First-principles data

Formula  Symmetry  System  Functional  Remark  Calculated band gap [eV]  experiment
WCo₅  P6̄2m, no. 189  (101̄0) surface plane, 15.1 Å thick film  PBEsol  -  0.00  -
Fe₃PtNi₂  P4/mmm, no. 123  -  HSEsol  -  0.00  -
EuHgPb  P6₃mc, no. 186  (101̄0) surface plane, 8.6 Å thick film  HSEsol  -  0.00  -
Zr₄RuRh  P4/mmm, no. 123  -  HSE06  -  0.00  -
W₃Ag  Immm, no. 71  -  PBEsol  -  0.00  -
Sc₂Hf₂Zr  R3̄m, no. 166  (0001) surface plane, 13.0 Å thick film  HSE06  -  0.00  -
Ga2Ge2O7  C2/c  -  HSE06  -  4.74  -
NbRuP  Pnma, no. 62  (010) surface plane, 7.4 Å thick film  PBEsol  -  0.00  -
BaMgAg  P4/nmm, no. 129  (100) surface plane, 11.7 Å thick film  vdW-DF-cx  -  0.00  -
Fe₈Sn  I4/mmm, no. 139  (001) surface plane, 3.6 Å thick film  HSE06  -  0.00  -
Hg₅S₂Te₃  I4̄m2, no. 119  -  HSE06  -  0.00  -
Ir8Rh  I4/mmm  (100) surface, 12.2 Å film  r²SCAN  -  0.00  -
Rb₂TeCl₄I₂  I4/m, no. 87  -  HSE06  -  2.74  -
Ti₄Co₃IrAs₄  P4̄3m, no. 215  -  r2SCAN+rVV10  -  1.08  -
face-centered cubic iridium  -  -  HSE03  -  0.00  band gap = 0 eV (fcc, a metal, no gap)
Hf₆Sn₂Ge  -  (101̄0) thin film, ~13 Å thick, indexed on the ordered crystal's axes, outermost Sn replaced by Pb  PBEsol  -  0.00  -
UCuSb2  P4/nmm  -  optB86b-vdW+SOC  -  0.00  -
Sn₃Ge₂S₅Se₅  Cm, no. 8  two-dimensional crystal, 2-layer  HISS  -  1.13  -
TaW2B6  R-3m  -  HSE06  -  0.00  -
TaIrCuNi3  R3m  -  HSE06  -  0.00  -
Y4N2S2Se  C2/m  (010) surface, 7.6 Å film  HSE06  -  2.55  -
AgZnGa  P3m1, no. 156  (112̄0) surface plane, 7.3 Å thick film  PBEsol  -  0.00  -
Ag3AsS4  I-42m  -  HSE06  -  1.60  -
BaSrZrTiO6  F-43m  -  PBE0  -  4.73  -
tysonite-type bismuth(III) fluoride  -  (0001) surface plane, 10.7 Å thick film  r2SCAN+SOC  -  4.26  -
CdHg₂Zn₂Se₅  R3m, no. 160  (112̄0) surface plane, 8.4 Å thick film  SOGGA  -  1.08  -
orthorhombic calcium metaplumbate  -  (001) surface plane, 8.5 Å thick film  HSE06  -  1.71  -
Mg₂Sc₃Hf  P4/mmm, no. 123  -  LDA  -  0.00  -
MnPtSe₄  C2/m, no. 12  -  PBEsol+DMFT  not the ground state  0.00  -
Sc₃GeTe₂  Fddd, no. 70  -  HSE06  -  0.00  -
K₂Sn₄SeS₇  P1, no. 1  -  HSE06  -  2.57  -
AgPbI₃  Cmc2₁, no. 36  two-dimensional crystal, 1-layer  HSE06+D3(BJ)  -  3.33  -